DFT results

r2SCAN+rVV10 run on TiSi2(C54)(001), rearranged from the bare surface, at 7.7 adsorbed S per nm², 1.57 nm² cell (remark: a rebuilt layer, which a real surface needn't reach; from a provisional projection) finished: ⟨ICOHP⟩_S–Si for added S bonded to 2 Si and 1 Ti = -5.30 eV, mean S-Si bond order ICOBI for added S bonded to 2 Si and 1 Ti = 0.73, mean S-Ti ICOHP for added S bonded to 2 Si and 1 Ti = -1.87 eV, mean Ti–S bond order ICOBI for added S bonded to 2 Si and 1 Ti = 0.39